Computed values

At the DD-r²SCANH level, rock-salt MgSe shows a calculated electronic band gap of 3.4 eV. In experiments on MgSe (zinc blende, F-43m), the band gap is 4.05 eV (300 K).